First-principles data

PBEsol run on magnesium zinc mercury oxide (MgZnHgO₃) (P2/m), +1% uniaxial deformation along [001] (remark: doubtful) finished: total (electronic + ionic) dielectric constant = 15
rVV10 run on scandium carbide (Sc₂C) (P-3m1) finished: mean atomic volume = 18 Å³ per atom
HSE06 run on BiNY₂ (P4/nmm), biaxially strained by -2% in the (110) plane finished: DOS within ~0.2 eV of EF = 0.049 states/eV per atom, total energy per atom referenced to zero strain = 11.70 meV/atom, half-trace of the in-plane stress tensor (compression negative) = -4.228 GPa
r2SCAN+rVV10 run on GeO₈TiZr₂ (I-4) finished: mean atomic volume = 11 Å³ per atom
r2SCAN run on tantalum niobium ruthenium nitride (TaNb₃RuN₅) (P3m1) finished: DOS within ~0.2 eV of EF = 0.414 states/eV per atom
LDA run on InGaSe2I2 (Cm), +0.75% biaxial strain in the (010) plane finished: mean atomic volume = 31 Å³ per atom
HSE06 run on RhNiCuAl3 (P4mm) finished: calculated band gap = 0.0 eV
PET-OMat-S (machine-learned potential) run on spinel Ge₂N₄Si, biaxially strained by +1% in the (111) plane finished: mean atomic volume = 10 Å³ per atom
r2SCAN run on In4N3As (P3m1), -1.2% uniaxial strain along [0001] finished: mean atomic volume = 18 Å³ per atom
LDA run on Ti₃Au₂Ga intermetallic (P4/mmm) finished: ΔEf = -0.5 eV atom⁻¹
HSE06 run on rhenium silicide (Re₃Si₄) (I4/mmm), at a pressure of 16 GPa finished: calculated band gap = 0.0 eV
PBEsol run on Nb2Tl (I4/mmm) finished: frequency of the lowest Γ-point optical mode (negative values denote imaginary frequencies) = 128.9 1/cm
mBEEF run on cesium potassium bromide (CsK₂Br₃) (P-3m1) finished: mean atomic volume = 41 Å³ per atom
HSE06+D3 run on S (Cmme), at a pressure of 1.5 GPa finished: cell length a = 3.802 angstrom, cell length b = 9.536 angstrom, c-axis length = 5.029 angstrom, ρ = 2.336 g/cm^3, average distance from each atom to its closest neighbor = 1.858 angstrom, shortest S–X distance (X in the first shell) = 1.858 angstrom; vs measured: S (octahedral (orthorhombic), Fddd) at ambient pressure: density 2.07 g/cm³ (273 K)
rVV10 run on HISeTi (R3m) finished: frequency of the lowest Γ-point optical mode (negative values denote imaginary frequencies) = 98.39 1/cm
PBEsol run on Mg₅SSe₃Te₂Zn (P1) finished: isotropic aggregate VP = 4.209 km s⁻¹, speed of sound (shear waves, polycrystal) = 2.010 km s⁻¹, Debye temperature from elastic constants = 224.7 K